Computed values

Crystal & Symmetry & Case & Functional & net magnetic moment μ [μ_B/atom] & measured \\
\hline
cubic Ni & Fm$\bar{3}$m, No. 225 & started as Fmmm & RPBE & 0.66 & saturation moment per atom = 0.6 μB (bulk) \\